Computed values

DFT-PBEsol run on FeLiN (Pmn21) finished: energy of formation = -0.48 eV/atom
DFT-PBEsol run on MgY3Al2 (P4/mmm) finished: bulk modulus = 59 GPa
OFR2 run on FeTa3 (Pm-3n) finished: density of states within about 0.2 eV of the Fermi level = 0.719 states/eV per atom
DFT-PBEsol run on In2Ag2Te3Se (Pc) finished: calculated smallest direct gap = 0.154 eV